Computed values

## gas-phase dissociative electron attachment e⁻ + SbH2(SMe) → SbH(SMe)⁻ + H
ωB97M-V//ωB97X-D3(BJ) results
remark: not checked against measurements
Eth (thermochemical, 0 K): 1.16 eV

## polar dissociation of an isolated WF₂Cl₄ molecule to WFCl₄⁺ and F⁻ by electron impact
PBE0-D3(BJ)//ωB97X-D3(BJ) results
remark: not checked against measurements
Eth (thermochemical, 0 K): 9.25 eV

## polar dissociation of an isolated HfHCl₃ molecule to HfHCl₂⁺ and Cl⁻ by electron impact
ωB97M-V//ωB97X-D3(BJ) results
remark: not checked against measurements
Eth (thermochemical, 0 K): 9.39 eV

## polar dissociation of an isolated C₂F₄ molecule to C₂F₃⁺ and F⁻ by electron impact, parent molecule: tetrafluoroethylene
CCSD(T)//ωB97X-D3(BJ) results
remark: not checked against measurements; a ground state's spin is unsure
Eth (thermochemical, 0 K): 12.17 eV

## gas-phase ion-pair formation e⁻ + RuMeCl3 → RuMeCl2⁺ + Cl⁻ + e⁻
r²SCAN-D4//ωB97X-D3(BJ) results
remark: not checked against measurements; a ground state's spin is unsure
Eth (thermochemical, 0 K): 8.05 eV

## gas-phase dissociative ionization e⁻ + Rh(CO)(PMe3) → Rh(CO)⁺ + PMe3 + 2 e⁻
r²SCAN-D4//ωB97X-D3(BJ) results
remark: not checked against measurements
Eth (thermochemical, 0 K): 9.86 eV

## gas-phase dissociative ionization e⁻ + MoCl4(NMe2) → MoCl4 + NMe2⁺ + 2 e⁻
r²SCAN-D4//ωB97X-D3(BJ) results
remark: not checked against measurements; a ground state's spin is unsure; the ion is taken intact, though it has a lower isomer
Eth (thermochemical, 0 K): 10.40 eV

## gas-phase dissociative ionization e⁻ + Rh(MeCp)(C2H4)2 → Rh(MeCp)(C2H4) + C2H4⁺ + 2 e⁻
r²SCAN-D4//ωB97X-D3(BJ) results
remark: not checked against measurements
Eth (thermochemical, 0 K): 11.95 eV

## H atom elimination from AlHI₂ upon gas-phase electron capture to leave the AlI₂⁻ anion
ωB97M-V//ωB97X-D3(BJ) results
remark: not checked against measurements
Eth (thermochemical, 0 K): 0.67 eV

## dissociative electron ionisation of an isolated PO₂H molecule giving neutral PO₂, H⁺ and 2 outgoing electrons
CCSD(T)//ωB97X-D3(BJ) results
remark: not checked against measurements
Eth (thermochemical, 0 K): 17.04 eV

## gas-phase DI process e⁻ + BH(OH) → 2e⁻ + BH⁺ + OH
B2GP-PLYP-D3(BJ)//ωB97X-D3(BJ) results
remark: not checked against measurements
Eth (thermochemical, 0 K): 15.18 eV

## the gas-phase dissociative ionization e⁻ + NbO(OMe) → NbO + OCH3⁺ (rearranged) + 2 e⁻
ωB97M-V//ωB97X-D3(BJ) results
remark: not checked against measurements
Eth (thermochemical, 0 K): 11.34 eV

## gas-phase dissociative ionization e⁻ + Si(iBu)Cl3 → SiCl3 + iBu⁺ (rearranged) + 2 e⁻
B2GP-PLYP-D3(BJ)//ωB97X-D3(BJ) results
remark: not checked against measurements
Eth (thermochemical, 0 K): 10.30 eV

## dissociative electron attachment to gas-phase MoCl₂(CO) yielding Cl⁻ and MoCl(CO)
CCSD(T)//ωB97X-D3(BJ) results
remark: not checked against measurements; a ground state's spin is unsure
Eth (thermochemical, 0 K): -0.04 eV

## H atom elimination from CdH₂ upon gas-phase electron capture to leave the CdH⁻ anion
B2GP-PLYP-D3(BJ)//ωB97X-D3(BJ) results
remark: not checked against measurements
Eth (thermochemical, 0 K): 2.02 eV

## the gas-phase ion-pair formation e⁻ + TeI2 → TeI⁺ + I⁻ + e⁻
r²SCAN-D4//ωB97X-D3(BJ) results
remark: not checked against measurements
Eth (thermochemical, 0 K): 6.82 eV